DFT results

Sn2TiO4 [P-3m1]; MACE-MPA-0 (machine-learned potential); shear modulus (Hill average): 19.90 GPa; Young's modulus (Hill average): 54.19 GPa; elastic constant C11: 68.40 GPa; elastic constant C12: 42.17 GPa; elastic constant C13: 67.91 GPa; elastic constant C33: 195.4 GPa
Cu2SnGeTe4 [I-42m]; DFT (PBEsol); formation energy: 0.00 eV/atom
Ga3AlP3As [Amm2]; DFT-LDA; calculated smallest direct gap: 1.306 eV
Ti₂ZnGe₃ [#38], -1% biaxial strain in the (100) plane; DFT (PBEsol); density of states within about 0.2 eV of the Fermi level: 0.500 states/eV per atom; energy relative to the unstrained cell: 1.952 meV/atom; mean in-plane stress, positive in tension: -2.123 GPa
GaAlPSb [I212121]; DFT-LDA (remark: without LO-TO splitting); highest zone-center phonon: 389 cm-1
TiMo₂AlN₄ [#156]; DFT (PBEsol); calculated band gap: 0.00 eV
LaRu₂GeP [#107], on the lattice of SrRu2GeP; r2SCAN meta-GGA; resistivity times mean free path, ρλ (along c): 11.61 10⁻¹⁶ Ω m²
LaCuSeTe [#166]; MACE-MPA-0 (machine-learned potential) (remark: without LO-TO splitting); highest zone-center phonon: 172 cm-1
Zr2GaC [R-3m]; HSEsol; density of states within about 0.2 eV of the Fermi level: 0.271 states/eV per atom; mean Fermi velocity: 6.356 10⁵ m/s
TiRh [#10]; DFT (PBEsol) (remark: without LO-TO splitting); highest zone-center phonon: 277 cm-1
CsKCdS2 [P3m1]; RS-DDH; calculated band gap: 1.94 eV
PtS [P42/mmc], +2% uniaxial strain along [100]; DFT (PBEsol) (remark: without LO-TO splitting); highest zone-center phonon: 474 cm-1
Zr6Ga2FeN3 [C2/m]; r2SCAN meta-GGA; density: 6.805 g/cm³; mean distance to the nearest neighbour: 2.424 Å; lattice constant a: 5.636 Å; lattice constant b: 9.764 Å; lattice constant c: 7.207 Å; β of the conventional cell: 105.1 °
gallium monoarsenide (GaAs) [#136]; B1WC; calculated band gap: 1.35 eV [measured: GaAs (F-43m): band gap 1.4 eV (300 K)]
Sr₂PtZn [#160]; PET-OMat-S (machine-learned potential); volume: 34.3 Å³/atom
MgCdZn₂Se₄ [#160]; DFT (PBEsol); elastic Debye temperature: 230.2 K